DFT results

* EuGd2O3 (No. 44): PBE largest Gd–ligand distance in the first coordination shell 2.312 Å